IrCuAl₄ (space group I422, no. 97), cadmium atom occupying an aluminum lattice site, site fraction 1/16
functional: LAK
remark: doubtful: it includes the strain energy of another functional's geometry
substitution energy E_sub: 1.09 eV

AlNbO₄ (space group Pbcn, no. 60), chlorine atom occupying an oxygen lattice site (next to 1 Al and 2 Nb), site fraction 1/32
functional: MACE-MPA-0 (machine-learned potential)
substitution energy E_sub: 2.44 eV

ordered Hf₀.₂₅Ti₀.₂₅Zr₀.₅O₂ (space group C222, no. 21), yttrium atom occupying a zirconium lattice site, site fraction 1/6
functional: DFT-PBEsol
substitution energy E_sub: 2.63 eV

PdIn (space group R-3m), Sn substituting for In, 1 in 16
functional: PET-MAD-S 1.6 (machine-learned potential)
substitution energy E_sub: 0.21 eV